Calculated properties

When tin-site aluminum (Al_{Sn}) in CdI2-type stannic selenide is calculated with r2SCAN+rVV10 with HSE06 band edges, the transition level above valence band (0/-1) is 0.38 eV and the transition level below conduction band (0/-1) is 0.92 eV.

When the selenium vacancy (V_{Se}) in Se3TeZn4 (R3m) (site at 0 0 0.56, multiplicity 3, Wyckoff letter a) is calculated with DFT-HSE06 (remark: further charges may be stable), the transition level above valence band (+2/0) is 0.61 eV, the transition level below conduction band (+2/0) is 0.91 eV, the transition level above valence band (0/-2) is 1.46 eV and the transition level below conduction band (0/-2) is 0.06 eV.

We ran r2SCAN+rVV10 with HSE06 band edges on silicon-site iron (Fe_{Si}) in SSeSi (Cmmm) (remark: further charges may be stable) and found that its transition level above valence band (+1/0) is 0.09 eV, its transition level below conduction band (+1/0) is 2.95 eV, its transition level above valence band (0/-1) is 1.06 eV, its transition level below conduction band (0/-1) is 1.98 eV, its transition level above valence band (-1/-2) is 2.97 eV and its transition level below conduction band (-1/-2) is 0.07 eV.

When the complex formed by oxygen-site nitrogen and antisite silicon on the hafnium sublattice (N_{O}–Si_{Hf}) in hafnon (hafnium(IV) silicate) is calculated with DFT-HSE06, the transition level above valence band (-1/-2) is 5.51 eV, the transition level below conduction band (-1/-2) is 1.73 eV, the transition level above valence band (-2/-3) is 6.20 eV and the transition level below conduction band (-2/-3) is 1.04 eV.

When O on As's site next to Zn on Ga's site in zinc-blende GaAs (F-43m) is calculated with DFT-r2SCAN (remark: the host may rearrange around O_As–Zn_Ga(-2); at or just beyond a band edge in HSE06), the transition level above valence band (0/-2) is 1.13 eV.

When tellurium-site nitrogen (N_{Te}) in AlInMgTe4 (I-4) is calculated with r2SCAN+rVV10 with HSE06 band edges (remark: further charges may be stable), the transition level above valence band (0/-1) is 0.41 eV and the transition level below conduction band (0/-1) is 1.77 eV.

We ran r2SCAN with HSE06 band edges on calcium-site vanadium in olivine-type calcium thiosilicate (Wyckoff position 4c at (0.23, 0.25, 0.48)) and found that its transition level above valence band (+2/+1) is 0.28 eV, its transition level below conduction band (+2/+1) is 3.97 eV, its transition level above valence band (+1/0) is 1.33 eV, its transition level below conduction band (+1/0) is 2.92 eV, its transition level above valence band (0/-1) is 4.13 eV and its transition level below conduction band (0/-1) is 0.12 eV.

We ran r2SCAN with HSE06 band edges on phosphorus-site oxygen (O_{P}) in AsMgPSi (Cc) and found that its transition level above valence band (+1/0) is 1.04 eV, its transition level below conduction band (+1/0) is 0.82 eV, its transition level above valence band (0/-1) is 1.38 eV and its transition level below conduction band (0/-1) is 0.49 eV.